DFT results

[TASK] C8O4S2 (space group Pca2_1): hole mass (harmonic mean over directions) = 2.676 m_e
[PBEsol] Hf3ZrO8 (space group P-4m2), -3% biaxial strain in the (001) plane: hole mass (harmonic mean over directions) = 1.102 m_e, energy relative to the unstrained cell = 39.80 meV/atom, mean in-plane stress, positive in tension = -19.91 GPa
[HSE06] BaO8Se2Tl2 (space group R-3m), +5.4% [0001]/[11-20] shear strain (remark: doubtful): hole mass (harmonic mean over directions) = 2.346 m_e
[r²SCAN+D3(BJ)] C5H4N2O3Se2 (space group P-1): hole mass (harmonic mean over directions) = 2.218 m_e
[r2SCAN] ordered Cd0.8Mg0.2S0.2Te0.8 (space group R3m): hole mass (harmonic mean over directions) = 0.296 m_e, shear modulus (Hill average) = 14.22 GPa, Young's modulus (Hill average) = 38.33 GPa, elastic constant C11 = 64.69 GPa, elastic constant C12 = 31.81 GPa
[PBEsol] As2InSe4Cl (space group C2/m): hole mass (harmonic mean over directions) = 0.540 m_e, shear modulus (Hill average) = 17.57 GPa, Young's modulus (Hill average) = 45.12 GPa, Poisson's ratio (Hill average) = 0.284, longitudinal speed of sound in a polycrystal = 3.313 km/s
[MGGAC] C2ClNO (space group P-1), at p = 0.5 GPa (remark: doubtful): hole mass (harmonic mean over directions) = 5.060 m_e
[r2SCAN] ordered Ta1.5Nb0.5O5 (space group Cm) (remark: doubtful): hole mass (harmonic mean over directions) = 2.124 m_e
[MS-PBEl] B4N5Sb (space group I-4): hole mass (harmonic mean over directions) = 1.228 m_e
[PBEsol+U] LiO2Y (space group P6_3/mmc): hole mass (harmonic mean over directions) = 1.293 m_e
[PBEsol] PtS3SeTi (space group Pm): hole mass (harmonic mean over directions) = 0.788 m_e
[r²SCAN+SOC] ZrOs2Sn (space group Fm-3m): hole mass (harmonic mean over directions) = 0.145 m_e
[r²SCAN+D4] C7H8S (space group P2_1), biaxially strained by +1.2% in the (010) plane: hole mass (harmonic mean over directions) = 5.253 m_e
[PBEsol+D3(BJ)] Ba2S3Sr (space group P-3m1): hole mass (harmonic mean over directions) = 0.505 m_e, shear modulus (Hill average) = 31.03 GPa, Young's modulus (Hill average) = 78.39 GPa, elastic constant C11 = 93.27 GPa, elastic constant C12 = 29.07 GPa
[TASK] ordered Mg0.5Cd0.5SiAs2 (space group Aem2) (remark: doubtful: the gap is so narrow that the bands may be inverted): hole mass (harmonic mean over directions) = 0.519 m_e
[PBEsol] BeNa2Se3SiTe (space group P1): hole mass (harmonic mean over directions) = 0.474 m_e
[optB88-vdW] C6H7N3O3 (space group P2_1/c), biaxially strained by +0.8% in the (001) plane (remark: doubtful): hole mass (harmonic mean over directions) = 5.215 m_e
[PBEsol] Au2LaO4Sc (space group C2/m) (remark: doubtful): hole mass (harmonic mean over directions) = 0.858 m_e
[PBEsol] Cl6KYZn (space group P312) (remark: doubtful): hole mass (harmonic mean over directions) = 2.735 m_e
[r²SCAN+D3(BJ)] C4H11NO2 (space group P2_1/c): hole mass (harmonic mean over directions) = 1.677 m_e
[r²SCAN+rVV10] ordered AlGeTe0.5Se0.5 (space group P2/m): hole mass (harmonic mean over directions) = 0.338 m_e
[MS2] BeSb2 (space group P21/c), at 5 GPa: hole mass (harmonic mean over directions) = 0.257 m_e
[PBEsol+D3] CdIn4P4S (space group R3m), biaxially strained by +1% in the (0001) plane: hole mass (harmonic mean over directions) = 0.146 m_e
[PBEsol] CuHf2InO6 (space group R3) (remark: doubtful): hole mass (harmonic mean over directions) = 4.648 m_e
[LDA] Hg2PbSSe2 (space group Cmc2_1) (remark: doubtful): hole mass (harmonic mean over directions) = 1.205 m_e
[r2SCAN] CsKSe (space group P4/nmm), at the lattice parameters of CsTlSe: hole mass (harmonic mean over directions) = 1.620 m_e, median energy of the optical transitions = 5.856 eV
[LDA] C17H22B10 (space group P-1) (remark: doubtful): hole mass (harmonic mean over directions) = 5.677 m_e
[PBEsol] NiO6SrTe (space group P312): hole mass (harmonic mean over directions) = 3.220 m_e, shear modulus (Hill average) = 50.49 GPa, Young's modulus (Hill average) = 130.9 GPa, elastic constant C11 = 223.9 GPa, elastic constant C12 = 96.69 GPa
[PBEsol] K2Ti4O9 (space group C2/m), +1.2% uniaxial strain along [010]: hole mass (harmonic mean over directions) = 4.526 m_e, energy relative to the unstrained cell = 1.037 meV/atom, uniaxial stress, positive in tension = 2.102 GPa
[LDA] CaK2Se2 (space group P-3m1), +1.6% biaxial strain in the (10-10) plane (remark: doubtful): hole mass (harmonic mean over directions) = 2.242 m_e
[r²SCAN+D3(BJ)] tetracyanoethylene (space group P2_1/c), biaxially strained by +0.8% in the (010) plane (remark: doubtful): hole mass (harmonic mean over directions) = 2.107 m_e
[r2SCAN] K2CdSnI6 (space group R3), -2% biaxial strain in the (0001) plane: hole mass (harmonic mean over directions) = 0.721 m_e, energy relative to the unstrained cell = 3.074 meV/atom, mean in-plane stress, positive in tension = -0.554 GPa